DFT results

[r2SCAN with half a core hole] amorphous 2:1:2 indium-gallium-zinc oxide, O atom (neighbours Ga at 1.85 Å (which has 4 O), Zn at 2.04 Å (4 O), In at 2.07 Å (5 O); 1.38 Å from the defect) at an O vacancy (charge +2; the missing O was bonded to 2 In and 1 Ga; nearest metals Ga at 2.0 Å, In at 2.4 Å, In at 2.4 Å, Zn at 3.1 Å and Ga at 3.3 Å), 1 eV broadening, energy scale calibrated to ZnO's measured peak (remark: such values missed their lab check; a learned potential made the glass): X-ray absorption onset E_onset at the O K edge (0.25 Mb criterion) = 531.50 eV, center of mass of the O K-edge XAS spectrum between 528 and 548 eV = 538.76 eV, O K-edge NEXAFS peak position (1st of 4) = 534.3 eV, O K-edge NEXAFS peak energy (2nd peak out of 4) = 537.4 eV, energy position of peak 3 of 4 in the O K-edge absorption spectrum = 540.0 eV, X-ray absorption peak energy E_p (O K edge, 4th of 4 peaks) = 542.4 eV
[LAK with a full core hole on r2SCAN geometries] amorphous Ga-Zn oxide (Ga:Zn = 1:5), O atom (neighbours Ga at 1.81 Å (which has 4 O), Zn at 1.93 Å (4 O), Zn at 1.96 Å (4 O)), defect-free, quenched sample 4, 1 eV broadening, energy scale calibrated to ZnO's measured peak (remark: such values missed their lab check; a learned potential made the glass): X-ray absorption onset E_onset at the O K edge (0.25 Mb criterion) = 532.17 eV, center of mass of the O K-edge XAS spectrum between 528 and 548 eV = 538.69 eV, O K-edge NEXAFS peak position (1st of 3) = 534.3 eV, O K-edge NEXAFS peak energy (2nd peak out of 3) = 537.2 eV, energy position of peak 3 of 3 in the O K-edge absorption spectrum = 544.8 eV
[LAK with a full core hole on r2SCAN geometries] amorphous In-Ga-Zn oxide (In:Ga:Zn = 2:3:1), O atom (neighbours Zn at 1.96 Å (which has 4 O), In at 2.06 Å (5 O), In at 2.10 Å (5 O); 2.63 Å from the defect) at an O vacancy (charge 0; the missing O was bonded to 2 Ga and 1 Zn; nearest metals Ga at 1.5 Å, Zn at 1.8 Å, In at 2.5 Å, Ga at 3.0 Å and Zn at 3.2 Å), 1 eV broadening, energy scale calibrated to ZnO's measured peak (remark: such values missed their lab check; a learned potential made the glass): X-ray absorption onset E_onset at the O K edge (0.25 Mb criterion) = 530.90 eV, center of mass of the O K-edge XAS spectrum between 528 and 548 eV = 538.52 eV, O K-edge NEXAFS peak position (1st of 3) = 533.1 eV, O K-edge NEXAFS peak energy (2nd peak out of 3) = 537.0 eV, energy position of peak 3 of 3 in the O K-edge absorption spectrum = 539.8 eV
[LAK with a full core hole on r2SCAN geometries] amorphous 1:3:2 indium-gallium-zinc oxide, hydroxyl's O at interstitial H (charge +1) (remark: such values missed their lab check; a learned potential made the glass; some sites include a lasting rearrangement of the glass): mean O K-edge absorption onset over 35 sites (cross-section threshold 0.25 Mb, 1 eV broadening, calibrated to the measured ZnO peak) = 533.66 eV, onset energy E_onset of the O K absorption edge at 0.25 Mb (smallest of 35 site values, 1 eV broadening, calibrated against the measured ZnO peak) = 532.84 eV, onset energy E_onset of the O K absorption edge at 0.25 Mb (largest of 35 site values, 1 eV broadening, calibrated against the measured ZnO peak) = 534.48 eV, site-to-site variation in the oxygen K-edge onset (1σ, 35 sites) = 0.43 eV, mean O K-edge absorption onset over the 3 sites bonded to 2 Ga (cross-section threshold 0.25 Mb, 1 eV broadening, calibrated to the measured ZnO peak) = 534.12 eV, mean O K-edge onset energy of the 5 sites coordinated by 1 Ga and 1 Zn (at a cross section of 0.25 Mb, 1 eV broadening, aligned to the experimental ZnO peak) = 533.81 eV
[LAK with a full core hole on r2SCAN geometries] amorphous 1:4:1 indium-gallium-zinc oxide, O atom (of a hydroxyl; neighbours Ga at 1.85 Å (which has 4 O), In at 2.22 Å (6 O); H at 0.969 Å; 0.97 Å from the defect) at interstitial H (charge +1; as a hydroxyl; nearest metals Ga at 2.5 Å, In at 2.7 Å, Ga at 2.8 Å, In at 3.1 Å and Ga at 3.2 Å), 1 eV broadening, energy scale calibrated to ZnO's measured peak (remark: such values missed their lab check; a learned potential made the glass): X-ray absorption onset E_onset at the O K edge (0.25 Mb criterion) = 533.93 eV, center of mass of the O K-edge XAS spectrum between 528 and 548 eV = 539.38 eV, photon energy at the only peak of the oxygen K-edge X-ray absorption spectrum = 536.0 eV
[r2SCAN with half a core hole] Ga2O3 in the amorphous phase, mean spectrum of 8 random O atoms, defect-free, quenched sample 8, 1 eV broadening, energy scale calibrated to ZnO's measured peak (remark: such values missed their lab check; a learned potential made the glass): X-ray absorption onset E_onset at the O K edge (0.25 Mb criterion) = 532.93 eV, center of mass of the O K-edge XAS spectrum between 528 and 548 eV = 539.47 eV, O K-edge NEXAFS peak position (1st of 2) = 535.5 eV, O K-edge NEXAFS peak energy (2nd peak out of 2) = 539.8 eV
[r2SCAN with half a core hole] amorphous In-Ga-Zn oxide (In:Ga:Zn = 2:1:1), O atom (neighbours In at 2.01 Å (which has 5 O), In at 2.12 Å (4 O), In at 2.15 Å (6 O); 3.02 Å from the defect) at an O vacancy (charge 0; the missing O was bonded to 3 In and 1 Ga; nearest metals In at 1.8 Å, Ga at 1.9 Å, In at 2.6 Å, In at 3.4 Å and In at 3.6 Å), 1 eV broadening, energy scale calibrated to ZnO's measured peak (remark: such values missed their lab check; a learned potential made the glass): X-ray absorption onset E_onset at the O K edge (0.25 Mb criterion) = 530.92 eV, center of mass of the O K-edge XAS spectrum between 528 and 548 eV = 538.02 eV, O K-edge NEXAFS peak position (1st of 2) = 533.0 eV, O K-edge NEXAFS peak energy (2nd peak out of 2) = 538.5 eV
[r2SCAN with a full core hole] amorphous Ga-Zn oxide (Ga:Zn = 1:1), O atom (neighbours Ga at 1.85 Å (which has 4 O), Zn at 1.92 Å (4 O), Zn at 2.02 Å (4 O)), defect-free, quenched sample 5, 1 eV broadening, energy scale calibrated to ZnO's measured peak (remark: such values missed their lab check; a learned potential made the glass): X-ray absorption onset E_onset at the O K edge (0.25 Mb criterion) = 532.36 eV, center of mass of the O K-edge XAS spectrum between 528 and 548 eV = 538.65 eV, O K-edge NEXAFS peak position (1st of 4) = 534.2 eV, O K-edge NEXAFS peak energy (2nd peak out of 4) = 537.9 eV, energy position of peak 3 of 4 in the O K-edge absorption spectrum = 543.2 eV, X-ray absorption peak energy E_p (O K edge, 4th of 4 peaks) = 545.5 eV
[r2SCAN with half a core hole] amorphous In-Ga-O with In:Ga = 1:5, O atom (of a hydroxyl; neighbours Ga at 1.94 Å (which has 5 O), Ga at 2.02 Å (5 O); H at 0.974 Å; 0.97 Å from the defect) at interstitial H (charge +1; as a hydroxyl; nearest metals Ga at 2.4 Å, Ga at 2.5 Å, Ga at 2.9 Å, In at 3.0 Å and Ga at 3.1 Å), 1 eV broadening, energy scale calibrated to ZnO's measured peak (remark: such values missed their lab check; a learned potential made the glass; includes a lasting rearrangement of the glass): X-ray absorption onset E_onset at the O K edge (0.25 Mb criterion) = 534.22 eV, center of mass of the O K-edge XAS spectrum between 528 and 548 eV = 540.34 eV, O K-edge NEXAFS peak position (1st of 3) = 536.0 eV, O K-edge NEXAFS peak energy (2nd peak out of 3) = 539.6 eV, energy position of peak 3 of 3 in the O K-edge absorption spectrum = 543.2 eV
[r2SCAN with half a core hole] amorphous 4:2:3 indium-gallium-zinc oxide, O atom (neighbours Zn at 1.86 Å (which has 4 O), In at 2.04 Å (6 O), In at 2.05 Å (5 O)), defect-free, quenched sample 6, 1 eV broadening, energy scale calibrated to ZnO's measured peak (remark: such values missed their lab check; a learned potential made the glass): X-ray absorption onset E_onset at the O K edge (0.25 Mb criterion) = 531.70 eV, center of mass of the O K-edge XAS spectrum between 528 and 548 eV = 538.56 eV, O K-edge NEXAFS peak position (1st of 4) = 533.9 eV, O K-edge NEXAFS peak energy (2nd peak out of 4) = 535.9 eV, energy position of peak 3 of 4 in the O K-edge absorption spectrum = 538.2 eV, X-ray absorption peak energy E_p (O K edge, 4th of 4 peaks) = 541.9 eV
[r2SCAN with half a core hole] a-InGaZnO4 at a low density of 5.24 g/cm³, O atom (neighbours Ga at 1.81 Å (which has 4 O), Zn at 1.93 Å (4 O), In at 2.04 Å (5 O)), defect-free, quenched sample 5, 1 eV broadening, energy scale calibrated to ZnO's measured peak (remark: such values missed their lab check; a learned potential made the glass): X-ray absorption onset E_onset at the O K edge (0.25 Mb criterion) = 532.38 eV, center of mass of the O K-edge XAS spectrum between 528 and 548 eV = 539.15 eV, O K-edge NEXAFS peak position (1st of 3) = 534.3 eV, O K-edge NEXAFS peak energy (2nd peak out of 3) = 537.3 eV, energy position of peak 3 of 3 in the O K-edge absorption spectrum = 540.6 eV
[LAK with a full core hole on r2SCAN geometries] amorphous In-Zn-O with In:Zn = 1:5, O atom (neighbours Zn at 1.87 Å (which has 4 O), Zn at 1.89 Å (4 O), Zn at 1.89 Å (4 O)), defect-free, quenched sample 1, rearranged to a lower form, 1 eV broadening, energy scale calibrated to ZnO's measured peak (remark: such values missed their lab check; a learned potential made the glass): X-ray absorption onset E_onset at the O K edge (0.25 Mb criterion) = 531.53 eV, center of mass of the O K-edge XAS spectrum between 528 and 548 eV = 538.78 eV, O K-edge NEXAFS peak position (1st of 3) = 535.0 eV, O K-edge NEXAFS peak energy (2nd peak out of 3) = 537.9 eV, energy position of peak 3 of 3 in the O K-edge absorption spectrum = 545.6 eV
[r2SCAN with half a core hole] amorphous In-Ga-Zn oxide (In:Ga:Zn = 3:2:1), O atom (neighbours Zn at 1.99 Å (which has 4 O), In at 2.16 Å (5 O), In at 2.17 Å (6 O), In at 2.46 Å (3 O); 2.4 Å from the defect) at an O vacancy (charge 0; the missing O was bonded to 3 In and 1 Ga; nearest metals In at 1.4 Å, Ga at 2.1 Å, In at 2.3 Å, In at 2.6 Å and Zn at 3.3 Å), 1 eV broadening, energy scale calibrated to ZnO's measured peak (remark: such values missed their lab check; a learned potential made the glass; it may ionize in a larger cell): X-ray absorption onset E_onset at the O K edge (0.25 Mb criterion) = 531.08 eV, center of mass of the O K-edge XAS spectrum between 528 and 548 eV = 537.99 eV, O K-edge NEXAFS peak position (1st of 2) = 533.7 eV, O K-edge NEXAFS peak energy (2nd peak out of 2) = 538.5 eV
[r2SCAN with a full core hole] amorphous In-Zn-O with In:Zn = 2:1, O atom (of a hydroxyl; neighbours Zn at 2.14 Å (which has 5 O), In at 2.17 Å (6 O), In at 2.22 Å (6 O); H at 0.980 Å; 0.98 Å from the defect) at interstitial H (charge +1; as a hydroxyl; nearest metals In at 2.6 Å, In at 2.6 Å, Zn at 2.7 Å, Zn at 2.8 Å and Zn at 3.0 Å), 1 eV broadening, energy scale calibrated to ZnO's measured peak (remark: such values missed their lab check; a learned potential made the glass; includes a lasting rearrangement of the glass): X-ray absorption onset E_onset at the O K edge (0.25 Mb criterion) = 533.65 eV, center of mass of the O K-edge XAS spectrum between 528 and 548 eV = 539.24 eV, O K-edge NEXAFS peak position (1st of 2) = 536.4 eV, O K-edge NEXAFS peak energy (2nd peak out of 2) = 541.4 eV
[r2SCAN with a full core hole] amorphous 4:1:1 indium-gallium-zinc oxide, O atom (neighbours In at 2.02 Å (which has 5 O), In at 2.03 Å (6 O), Zn at 2.09 Å (5 O); 3.99 Å from the defect) at an O vacancy (charge +2; the missing O was bonded to 4 In; nearest metals In at 2.0 Å, In at 2.6 Å, In at 2.6 Å, In at 2.7 Å and In at 3.6 Å), 1 eV broadening, energy scale calibrated to ZnO's measured peak (remark: such values missed their lab check; a learned potential made the glass; includes a lasting rearrangement of the glass): X-ray absorption onset E_onset at the O K edge (0.25 Mb criterion) = 531.19 eV, center of mass of the O K-edge XAS spectrum between 528 and 548 eV = 538.43 eV, O K-edge NEXAFS peak position (1st of 4) = 534.2 eV, O K-edge NEXAFS peak energy (2nd peak out of 4) = 536.7 eV, energy position of peak 3 of 4 in the O K-edge absorption spectrum = 539.1 eV, X-ray absorption peak energy E_p (O K edge, 4th of 4 peaks) = 544.9 eV
[r2SCAN with a full core hole] amorphous In-Zn oxide (In:Zn = 5:1), O atom (of those within 4 Å) whose 1s level changes most at an O vacancy (charge 0) (remark: such values missed their lab check; a learned potential made the glass; most sites may ionize in a larger cell; some sites aren't minima in HSE06; some sites include a lasting rearrangement of the glass): mean O K-edge onset energy of the 8 sites coordinated by 3 In and 1 Zn (at a cross section of 0.25 Mb, 1 eV broadening, aligned to the experimental ZnO peak) = 531.43 eV, mean O K-edge absorption onset over the 4 sites bonded to 4 In (cross-section threshold 0.25 Mb, 1 eV broadening, calibrated to the measured ZnO peak) = 531.28 eV, centroid of the O K-edge X-ray absorption spectrum between 528 and 548 eV, broadened by 1 eV, aligned to the experimental peak of ZnO and averaged over 21 sites = 538.28 eV, min E_centroid across 21 sites for O K-edge XAS (528–548 eV, 1 eV broadening, calibrated on the measured ZnO peak) = 537.72 eV, highest O K-edge XAS centroid among 21 sites (528–548 eV window, 1 eV broadening, aligned to the experimental peak of ZnO) = 538.66 eV, O K-edge NEXAFS centroid variability between sites (1 SD, n = 21) = 0.26 eV